First-principles data

| crystal | symmetry | system | theory | remark | result |
|---|---|---|---|---|---|
| OH-terminated β-Ga2O3(010) with 5.8 terminal OH/nm² plus 5.8 bridging OH/nm² | - | reaction O-H* + SnI4 → O-SnI3* + HI (first ligand exchange), 1.37 nm² cell | ωB97M-V//r2SCAN+rVV10 | r2SCAN+rVV10 missed its lab check on barriers; a higher saddle may lie on the way | Ea (relative to an intermediate) 0.93 eV; transition state energy with respect to the isolated reactants -0.62 eV; Eb,rev from an intermediate state 0.93 eV; maximum uphill energy along the full pathway through desorption, from any state to any later one 1.35 eV |
| In2O3 with an amorphous structure | - | O atom (bonded to 4 In; 3.52 Å from the defect) at an O vacancy (charge 0; the missing O was bonded to 4 In; nearest metals In at 2.0 Å, In at 2.0 Å, In at 2.4 Å, In at 2.7 Å and In at 4.0 Å) | r2SCAN | such values missed their lab check; a learned potential made the glass; it may ionize in a larger cell | ¹⁷O quadrupolar coupling constant C_Q -2.33 MHz; quadrupole asymmetry parameter η 0.66 |
| amorphous InGaZnO4 (cooled at 3 K/ps) | - | O atom (bonded to 1 Ga and 2 Zn; 3.75 Å from the defect) at interstitial H (charge +1; as a hydroxyl; nearest metals Ga at 2.5 Å, Ga at 2.6 Å, In at 2.6 Å, In at 2.7 Å and In at 2.7 Å) | r2SCAN | such values missed their lab check; a learned potential made the glass | ¹⁷O quadrupolar coupling constant C_Q 5.55 MHz; quadrupole asymmetry parameter η 0.45 |
| sublimation Hf2(C5H12N3)6Cl2(s) → Hf2(C5H12N3)6Cl2(g) (C5H12N3 has SMILES CN(C)C(=[N-])N(C)C) | - | molecular crystal, space group P-1, 1 formula unit per primitive cell | PBE0-D4//rev-vdW-DF2 | the same calculation in rev-vdW-DF2 missed its lab check on differences between like compounds | energy of sublimation in the static-lattice approximation 206.0 kJ/mol; molar enthalpy of sublimation at T = 298 K, taken as the electronic sublimation energy minus 2RT 201.1 kJ/mol; D4 dispersion contribution to the static sublimation energy 218.8 kJ/mol |
| gas-phase dissociation SiHEt2⁻ → SiEt2 + H⁻ | - | - | ωB97M-V//ωB97X-D3(BJ) | not checked against measurements | E_diss at 0 K 3.02 eV |
| gas-phase abstraction TiCpCl3 + CH3 → TiCpCl2 + CH3Cl | - | - | ωB97X-D3(BJ) | - | ΔSr(T = 298 K, P = 1 bar) 9.4 J/(mol K); ΣZPE(products) − ΣZPE(reactants) 15.5 kJ/mol |
| clean (110) surface of tungsten | - | reaction Ru(EtCp)2 → Ru(EtCp)* + EtCp* (Ru(EtCp)2 = bis(ethylcyclopentadienyl)ruthenium), 1.13 nm² cell | r2SCAN+rVV10 | this method missed its lab check on barriers; a higher saddle may lie on the way; crowded by its periodic images; the adsorbed molecule has a nearly broken bond | activation energy Ea referenced to the adsorbed state 0.95 eV |
| hydroxylated α-Al2O3(0001), with 15.3 bridging OH per nm² | - | C atom (bonded to 3 H and Al; one of 2 alike) of intact adsorbed AlMe2(OiPr), coverage 0.73 per nm² | r2SCAN on r2SCAN+rVV10 geometries | - | ground-state Bader charge of C -0.70 e; final-state Bader charge of C, including the core-hole charge -1.34 e; adsorbate's uptake of Bader electrons in response to core ionisation (overstates the charge transfer) 0.08; max–min spread in initial-state C 1s chemical shifts among like atoms 0.08 eV |
| gas-phase reaction SnCl3(NHEt) → SnHCl3 + HN=CHMe | - | - | transition-state theory on PBE0-D3(BJ) | not checked against measurements | base-10 logarithm of the high-pressure limiting rate constant (in s⁻¹) at 200 °C -11.2; base-10 logarithm of the high-pressure limiting rate constant (in s⁻¹) at 300 °C -6.9; base-10 logarithm of the high-pressure limiting rate constant (in s⁻¹) at 400 °C -3.9 |
| dehydrated surface of amorphous SiO2 bearing strained, exposed Si centers and 1.4 free OH groups per square nanometer | - | reaction Si3H8 → SiH(SiH3)2* + H* (opening one of the surface's Si-O bonds), 1.45 nm² cell | rev-vdW-DF2//r2SCAN+rVV10 | not checked against measurements; one patch of a glass that a learned potential made; the slab has a lower form | reaction energy from the separated reactants to the adsorbed products -1.60 eV |
| pair of neutral V and Cd atoms in vacuum | - | lowest electronic state found, head-on collision, by centre-of-mass energy | scalar-relativistic PBE0 | not checked against measurements | classical turning point at 1 eV 2.194 Å; classical turning point at 3 eV 1.980 Å; classical turning point at 10 eV 1.670 Å; classical turning point at 30 eV 1.384 Å; classical turning point at 100 eV 1.079 Å; classical turning point at 300 eV 0.827 Å |
| 180° wall between polar domains on the (21-30) plane of wurtzite MgS | - | an IDB* with a kink every 2½ cells, whose step moves those kinks | r2SCAN | not checked against measurements | domain-wall energy 94.8 mJ/m²; domain-wall motion barrier per unit wall area 68.3 mJ/m²; polarization jump across the domain wall 108.9 μC/cm2 |
| reaction SiH(NH2)2(g) → Si(NH2)2(g) + H(g) | - | - | CCSD(T)//ωB97X-D3(BJ) | not checked against measurements | dissociation energy at 0 K 1.68 eV |
| clean Si-Co-Si trilayer-terminated CoSi2(111) | - | C atom (bonded to H, 2 C and Mg; one of 3 alike) of intact adsorbed MgCp2, coverage 0.91 per nm² | RPBE ΔSCF on r2SCAN+rVV10 geometries | not checked against measurements; partly dissociated, with a bond stretched by over 18% | core-level C 1s binding-energy shift (relative to C bonded to H, 2 C and Mg in gaseous MgCp2, after adding the adsorbate-free surface's work function) -0.30 eV |
| 2H-MoSe2 | - | point defect Ti(Mo) | r2SCAN+rVV10 with HSE06 band edges | this method missed its lab check on levels | zero-phonon line for hole capture in charge state -2 0.76 eV; E_rel (h⁺ capture at q = -2) 0.01 eV; emission FWHM at 300 K for hole capture in charge state -2 0.06 eV |
| amorphous In-Ga-Zn oxide (In:Ga:Zn = 1:4:1) | - | Ga atom (bonded to 5 O; 3.06 Å from the defect) at an O vacancy (charge +2; the missing O was bonded to 1 In and 2 Ga; nearest metals Ga at 2.1 Å, Ga at 2.3 Å, Ga at 2.5 Å, In at 2.9 Å and Ga at 2.9 Å) | LAK on r2SCAN geometries | such values missed their lab check; a learned potential made the glass | ⁷¹Ga quadrupolar coupling constant C_Q -16.8 MHz |
| amorphous HfO2/amorphous InGa3Zn2O8 heterostructure | - | model's only O atom bonded to two Ga and two Hf in the amorphous HfO2 in a stack | PBEsol on HSE06 geometries | atoms' shifts narrowly missed their lab check; one small model of the interface; includes this model's interface dipole | O 1s binding energy shift in the initial-state approximation, relative to the average binding energy in the interior of the amorphous InGa3Zn2O8 -0.32 eV |
| Mo | Im-3m, #229 | under a constant hydrostatic pressure of 4 GPa, in tension along [100], other stresses relaxed, stress and strain counted from the hydrostatic state | r2SCAN | - | deformation enthalpy at 1% elongation 2.0 meV atom⁻¹; deformation enthalpy at 2.5% elongation 12.0 meV atom⁻¹; deformation enthalpy at 5% elongation 46.1 meV atom⁻¹; deformation enthalpy at 7.5% elongation 98.1 meV atom⁻¹; deformation enthalpy at 10% elongation 163.0 meV atom⁻¹; deformation enthalpy at 12.5% elongation 235.2 meV atom⁻¹ |
| bare AlN(10-10) surface | - | surface Al atom (bonded to 3 N, and to Cl of the adsorbate; level with the adsorbate-free surface's top heavy atom; Al-N 1.78 to 1.90 Å, Al-adsorbate Cl 2.35 Å; one of 2 alike) beside intact adsorbed ZrCl4, coverage 1.08 per nm² | r2SCAN on r2SCAN+rVV10 geometries | - | ground-state Bader charge of Al 2.39 e; final-state Bader charge of Al, including the core-hole charge 2.61 e |
| the gas-phase reaction HfCp2Cl2 → HfCpCl2 + Cp | - | - | RPBE//PBE0-D3(BJ) | not checked against measurements | reaction enthalpy at 298 K 288.6 kJ/mol |
| OH adlayer on the Si-terminated RhSi(011) surface (MnP-type structure, axes b < a < c) | - | 1.58 nm² cell | RPBE//rev-vdW-DF2 | not checked against measurements; the surface itself rearranges; at best metastable in rev-vdW-DF2; lies above a mixture of thinner and denser layers in rev-vdW-DF2 | integral formation energy per adsorbate at 13.3 nm⁻², H2O(g)/H2(g) references -0.17 eV |
| C54 TiSi2(001) / about 5 Å of melt-quenched TaN / C54 TiSi2(001) junction | - | the lowest in energy of 3 small samples, listed from the bottom up, close-packed rows parallel, with a the shortest axis and c the longest | r2SCAN | this method missed its lab check; a learned potential made the glass; the film is partly ordered; the film has reacted with the leads | W_sep (rigid) at the weakest rigid cut 3.74 J m-2; rigid work of separation (between the lower TiSi2 and the TaN) 4.60 J/m²; rigid work of separation (between the TaN and the upper TiSi2) 3.85 J/m² |
| Si | - | (Li(i) + O(i)) complex, charge +1, Cs symmetry, atom: the defect's O, with 2 Si and 1 Li as neighbours | r2SCAN | - | on-site force constant along the stiffest axis (all other atoms fixed) 51.9 eV/Å²; on-site force constant along the intermediate principal axis (all other atoms fixed) 7.03 eV/Å²; smallest eigenvalue of the on-site force-constant matrix with all other atoms held fixed 1.56 eV/Å² |
| Ruddlesden-Popper Sr2TiO4 with Ti-site Sn substitution (x = 2/4 per formula unit) | - | lowest arrangement found, stress-free, space group Cmmm, the ideal Ruddlesden-Popper cell's axes a ≤ b, single domain at 0 K and fixed strain | r2SCAN+rVV10 with PBEsol's Born charges and ε∞ | this method missed its lab check; its symmetry isn't settled | εr along b between E = −1 and +1 MV/cm 29.0; field-induced polarization along b at 1 MV/cm 2.48 μC/cm2; dielectric energy density at an applied field of 1 MV/cm in the b direction 1.24 J/cm³ |